We ran r2SCAN+rVV10 on chalcopyrite LiInTe2 in I-42d and found that its formation energy is -0.75 eV per atom.

When the magnesium cadmium tantalum oxide MgCdTa$_{4}$O$_{12}$ in Cmmm, no. 65 is calculated with HSE, the formation energy is -2.76 eV per atom.

When the titanium gallium oxide Ti$_{3}$GaO in Cmcm, no. 63 is calculated with r²SCAN, the formation energy is -1.46 eV per atom.

When Mn$_{2}$Au$_{2}$OS$_{3}$ in P3m1, no. 156 is calculated with r²SCAN, the formation energy is -0.74 eV per atom.